First-principles data

crystal  symmetry  system  lab value  theory  result
Sc-Ni-Al compound Sc12Ni5Al  Immm, No. 71  -  -  DFT-r2SCAN  mass density 4.08 g/cm³; energy relative to competing phases 4 meV per atom; cohesive energy of the solid 4.52 eV/atom; density of states at the Fermi level 0.93 per eV per atom
rubidium scandium oxide (Rb2Sc4O7)  P-31m, No. 162  -  -  DFT-r2SCAN  computed bandgap 4.8 eV
HfAsTe (011) surface  Immm, No. 71  -  -  DFT-r2SCAN  workfunction 5.0 eV
wurtzite CdSe  P6_3mc, No. 186  -  band gap = 1.7 eV (bulk), band gap = 1.7 eV (300 K)  DFT-HSE06  computed Eg (direct) 1.58 eV; computed electronic band gap Eg with SOC included 1.45 eV
silver zinc gallium telluride (AgZnGaTe3)  C222_1, No. 20  -  -  DFT-r2SCAN  shear modulus of elasticity 20 GPa; elastic modulus 53 GPa
calcium aluminum oxide (Ca3Al2O6)  I4/mmm, No. 139  -  -  DFT-r2SCAN  max. principal κL (300 K, BTE, r2SCAN) 8.49 W/m·K; r2SCAN gain in phonon thermal conductivity at room temperature with all elements monoisotopic 0.39 %
ordered CuIn0.5Ga0.5Te0.5S1.5  P1, No. 1  -  -  DFT-r2SCAN  computed bandgap 0.6 eV
Er3Co2Ge4  C2/m  (31-1) surface  -  DFT-r2SCAN  workfunction 3.9 eV
ordered Mg0.125Cd0.875O  P3m1, No. 156  -  -  DFT-r2SCAN  K0 106 GPa
KAuS  Cmcm  -  -  rev-vdW-DF2  mass density 5.48 g/cm³; energy relative to competing phases -20 meV per atom
Ag2GeSeS2  Cc, No. 9  bands: hse06, direction: fastest, kelvin: 300, field: 100, length: 50  -  ensemble Monte Carlo (on r²SCAN's valleys corrected by HSE06)  average electron velocity over the first 50 nm at 100 kV/cm 2.72 10⁷ cm/s; electron drift mobility in the field direction from Monte Carlo simulation 930 cm² V⁻¹ s⁻¹
NiP4O11  P2_1/c, No. 14  -  -  r²SCAN+U  shear modulus of elasticity 32 GPa; elastic modulus 75 GPa